First-principles data

decomposition of adsorbed Rh(CH3C(CH2)CH3)F5 to adsorbed RhF5 and CH3C(CH2)CH3 species on the Al/Rh-terminated (110) surface of RhAl by RPBE//rev-vdW-DF2 (remark: this method puts whole depositions too far uphill) => reaction energy for separately adsorbed reactants and products -0.62 eV
amorphous ternary oxide containing indium and zinc in a mole ratio of 1 to 1, 36 In atoms, defect-free, melt-quenched sample 4 by LAK on r²SCAN geometries (remark: such values missed their lab check, which had only other elements; a learned potential made the glass) => mean absolute ¹¹⁵In quadrupolar coupling constant C_Q over all sites 200 MHz, mean absolute ¹¹⁵In C_Q of the 13 InO5 sites 236 MHz, mean absolute ¹¹⁵In C_Q of the 23 InO6 sites 181 MHz
Si27C18O45H54 model of organosilicate glass (SiCOH) with a methyl-to-silicon ratio of 2:3, one HCl molecule, in the limiting constriction of one cell, whose centre lies 1.82 Å from the nearest atom of the undistorted network, shortest contact 2.24 Å for H···H by r²SCAN+rVV10 (remark: not checked against measurements; the glass is a bond-switching model; a lower path may be missing) => energy barrier for permeation from the gas phase to the highest saddle point on the most favourable path through the glass 0.04 eV, diffusion energy barrier ΔE_diff (top of the easiest pathway through the glass, with the lowest-energy site as zero) 0.48 eV, ZPE-corrected minus uncorrected permeation barrier 0.04 eV
Si3N4 on polar Al0.25Ga0.75N surfaces, Ga atom (bonded to 4 N at 1.93 to 1.96 Å; 0.8 Å into the Al0.25Ga0.75N from the interface at the metal face (0001) of Al0.25Ga0.75N) in a stack by HSE (remark: one small model of the interface) => q_IAO(Ga) in the ground state 0.86 e
HfSi in Pnma, vacancy-mediated Si self-diffusion jump, jump vector (0, 1, 0) in fractional coordinates, jump length 3.77 Å by r²SCAN (remark: not checked against measurements) => energy barrier E_b 4.97 eV
clean Cu(111), ordered monolayer of the phosphonic acid C4H11O3P (R-PO(OH)2 → RPO3* + H2, R = butyl), 3.64 × 10¹⁴ molecules/cm², 1 per cell by optB88-vdW on rev-vdW-DF2 geometries (remark: not checked against measurements; noisy by about 0.05 eV) => work function of the surface without the monolayer 5.08 eV
Si dangling bond backed by two C and one N near the nitrided SiO2/4H-SiC(11-20) interface, 0.6 Å into the 4H-SiC from interface 1, total charge 0, reaction: Si• + H2O → Si-OH + H by LC-ωPBE (remark: one path at one site in one model; an end point may not be fully relaxed; not checked against measurements) => reaction energy, ΔE -0.03 eV
adsorbed AlH(CH3O) on Al-terminated Al3Ta(110) by r²SCAN+rVV10//rev-vdW-DF2 (remark: the same calculation in rev-vdW-DF2 missed its lab check) => E_f (vs. Al(s), CH4(g), H2O(g), H2(g)) -0.62 eV
gas-phase dissociation CuMe2 → CuMe + CH3 by B2GP-PLYP-D3(BJ)//ωB97X-D3(BJ) (remark: not checked against measurements; the double hybrid and the other functionals disagree) => bond cleavage energy at 0 K 0.41 eV
CH2CH/γ-TiAl(110) (Al-terminated) by rev-vdW-DF2 (remark: this method missed its lab check) => ΔE_form (ref. CH4(g) and H2(g)) 1.89 eV
AlN, Cl at the N position, charge -1, spin 1/2, about Cs symmetry, nucleus: Cl with 4 Al at 2.10 to 2.36 Å, part of the defect, 2.31 Å from the atom with the most spin by HSE (remark: the sign means little, as η is near 1) => quadrupolar coupling constant C_Q of chlorine-35 -2.05 MHz, asymmetry of the EFG tensor 0.99
H atom transfer from adsorbed CH2CCH2 to the Al-terminated RuAl(100) surface, leaving CH2CCH* by r²SCAN+rVV10//rev-vdW-DF2 (remark: the same calculation in rev-vdW-DF2 missed its lab check) => forward activation barrier from the adsorbed reactant 1.46 eV, transition-state energy referenced to the vapour-phase reactant -0.26 eV
thermal ALD of Rh on Rh(111) using Rh(acac)3 and H2O2, doses: 10 Pa for 2 s then 100 Pa for 10 s, with 5 s purges, acac: acetylacetonate by a mean-field microkinetic model on rev-vdW-DF2 (worse than guessing on published processes) (remark: this model missed its lab check; the model has no sink for the precursor's carbon, so any that stays limits growth; no growth of Rh, with solid C favoured; that may be false, as this functional puts deposition too far uphill) => net Rh loading per cycle at T = 100 °C 0.00 atoms/nm²
gas-phase reaction Mo(OMe)4 → Mo(OMe)3 + OMe by ωB97M-V//PBE0-D3(BJ) (remark: not checked against measurements; a ground state's spin is unsure) => bond dissociation enthalpy at 298 K 306.9 kJ mol⁻¹, reaction Gibbs free energy at 298 K and 1 bar 251 kJ mol⁻¹, reaction Gibbs free energy at 500 K and 1 bar 211 kJ mol⁻¹, reaction Gibbs free energy at 700 K and 1 bar 171 kJ mol⁻¹
OH-terminated amorphous Al2O3 (7.2 OH nm⁻²), isopropoxodimethylaluminium adsorbed on a full inhibitor layer of (dimethylamino)trimethylsilane (bound by SiMe3(NMe2) + H* → SiC3H9* + C2H7N; 2.7 per nm²), 1.11 nm² surface unit cell by optB88-vdW//r²SCAN+rVV10 (remark: not checked against measurements; one patch of a glass that a learned potential made; the slab has a lower form) => molecular adsorption energy (negative if bound) -1.37 eV
monoclinic HfO2 in P2_1/c, He interstitial, lowest-energy state along the hop path by HSE (remark: not checked against measurements) => relaxation volume in charge state 0 2.3 Å3